Calculated properties

As measured, bulk LaZnPO (P4/nmm) has a band gap of 1.5 eV (approximate).
Q: What does hybrid DFT (HSE06) give for the (100) surface plane of LaZnPO (P4/nmm, #129) (8.0 Å thick film)?
A: The theoretical band gap is 2.05 eV.

Task: estimate the DFT (PBEsol) result for AgIn2BiTe2 (I-4m2).
Answer: volume 34.6 Å³ per atom

Task: estimate the N12 result for the (110) surface plane of Y2ZnAl (P4/mmm, #123) (7.5 Å thick film) (remark: doubtful: it includes the strain energy of another functional's geometry).
Answer: surface energy 1.31 J/m²

Q: What does HISS give for BaRuP (P4/nmm, #129)?
A: The theoretical band gap is 0.00 eV.

Q: What does rVV10 give for a neutral S-on-Se antisite (site 5 of 5) in TaSn2SSe5 (P3m1) (36-atom cell, from the pure elements)?
A: The defect formation energy is -0.47 eV.

Task: estimate the HSEsol result for Ba2Sc2Sb2P (I4/mmm).
Answer: density of states within about 0.2 eV of the Fermi level 0.746 states/eV per atom

Task: estimate the vdW-DF2 result for neutral C in an interstitial position (C_i) in Ga5AlSn (P4/mmm, #123) (calculated in a cell of 28 atoms).
Answer: density of states within about 0.4 eV of the Fermi level 0.435 states/eV per atom

Q: What does DFT (r2SCAN) give for a neutral Al-on-Sc antisite (Al_Sc) in Sc2Zn3Al (P6_3/mmc, #194) (calculated in a cell of 36 atoms)?
A: The density of states within about 0.4 eV of the Fermi level is 0.651 states/eV per atom.